bare Si(100), with buckled dimers (p(2×2)) versus dried amorphous SiO2, with strained, exposed Si and 1.4 free OH per nm², initial uptake of methylsilane with no inhibitor, precursor at 10 Pa
functional: transition-state theory on r²SCAN+rVV10 (no better than guessing on published processes)
remark: this method missed its lab check on sticking probabilities; first steps on ideal surfaces, not a film's selectivity; one patch of a glass that a learned potential made; the limits are for a further step that takes 1 s or no time; the slab has a lower form; this approach missed its lab check on selectivity; uptake on bare Si may be too low
lower limit of the log10 uptake rate ratio (bare Si to dried SiO$_{2}$) at 500 °C: 2.1
lower limit of the log10 uptake rate ratio (bare Si to dried SiO$_{2}$) at 600 °C: 1.0
high end of the range of log10 uptake rate ratios for bare Si over dried SiO$_{2}$ at 500 °C: 4.5
high end of the range of log10 uptake rate ratios for bare Si over dried SiO$_{2}$ at 600 °C: 5.7